Simulation summary

Q: What does r²SCAN+rVV10 give for methanesulfonic acid adsorbed on amorphous SiO2 with 4.1 OH per nm² (1.45 nm² cell) (remark: not checked against measurements; one patch of a glass that a learned potential made; the slab has a lower form)?
A: The molecular adsorption energy (negative if bound) is -1.24 eV.